First-principles data

Calculations on one additional La atom in a low-density amorphous SiO2 network (charge +2, mean over cells' lowest sites) with r2SCAN (remark: the glass is a bond-switching model) yield a net Bader charge of La of 2.00 e and a total magnetic moment of 1 μB.
With r2SCAN, we obtain for La diffusing by the vacancy mechanism in TiB2 in P6/mmm (on Ti's site, paired with a vacancy of Ti) a QTAIM charge of La in the ground-state configuration of 1.21 e, a La magnetic moment in the lowest-energy configuration of 0 μB, a defect relaxation volume in the ground state of 15.7 Å³, a d_min(La-B) in the lowest-energy configuration of 2.46 Å and a d_min(La-Ti) in the lowest-energy configuration of 2.97 Å.
With r2SCAN, we obtain for La diffusing by the vacancy mechanism in MoP in P-6m2 (on Mo's site, paired with a vacancy of Mo) (remark: a structure wasn't relaxed in its final electronic state) a QTAIM charge of La in the ground-state configuration of 1.34 e, a La magnetic moment in the lowest-energy configuration of 0 μB, a defect relaxation volume in the ground state of 17.9 Å³, a d_min(La-P) in the lowest-energy configuration of 2.63 Å and a d_min(La-Mo) in the lowest-energy configuration of 3.23 Å.
With r2SCAN, we obtain for La diffusing by the vacancy mechanism in RhAl in Pm-3m (on Al's site, paired with a vacancy of Al) a QTAIM charge of La in the ground-state configuration of 1.21 e, a La magnetic moment in the lowest-energy configuration of 0 μB, a defect relaxation volume in the ground state of 13.6 Å³, a d_min(La-Rh) in the lowest-energy configuration of 2.63 Å and a d_min(La-Al) in the lowest-energy configuration of 3.09 Å.
With r2SCAN, we obtain for La interstitial in a-Al3O3N (charge +3, mean over cells) (remark: a learned potential made the glass) a Bader atomic charge of La at the TS of the hop of 2.02 e, a total magnetisation at the diffusion saddle point of 0.0 μB, a dNN(La) at the migration transition state of 2.19 Å and a host strain energy at the saddle point of the hop of 7.95 eV.